DFT results

DFT-r2SCAN predicts that the amorphous HfO₂–Mg₃Ru interface (remark: a learned potential made the glass; this method failed a lab check: effective work function on HfO₂) has a metal gate effective work function of 3.22 eV.